First-principles data

| Crystal | Space group | Functional | Result |
|---|---|---|---|
| YScAl₆ | #187 | r2SCAN | ε_2^inter(3 eV) 23; ε_2^inter(5 eV) 8.1 |
| Rb4I3Cl | Cmmm | r²SCAN+SOC | energy separation of the spin-split valence bands 0.00 meV; valence-band spin-splitting coefficient α 0.00 eV Å; CB spin splitting 0.00 meV; spin-splitting coefficient α for conduction electrons 0.00 eV Å |